Computed values

* HfO$_2$ (amorphous, 6.7 surface OH per nm²), surface O atom (bonded to H and 3 Hf; 2.5 Å below the adsorbate-free surface's top heavy atom) beside reacted MeSO3H (split into CH3O3S (on Hf) and H (on O)), adsorbed at a surface density of 0.84 × 10¹⁴ per cm²: r²SCAN on r²SCAN+rVV10 geometries (remark: one small patch, and a learned potential made the glass; other products may be lower) Bader effective charge of oxygen in the ground state -1.36 e, Bader charge on O in the core-hole state, including the charge of the hole -1.00 e
* amorphous SiO2 with 4.1 OH per nm², reaction O-H* + SiMe3Cl → O-SiMe2Cl* + CH4 (first ligand exchange), 1.45 nm² cell: RPBE//r²SCAN+rVV10 (remark: not checked against measurements; one patch of a glass that a learned potential made) reactant adsorption energy (negative if bound) 0.13 eV, E$_{rxn}$ (separated products vs. separated reactants) -1.11 eV, reaction energy from separated reactants to adsorbed products, before desorption -1.00 eV, ΔE$_{des}$ of the gaseous product -0.11 eV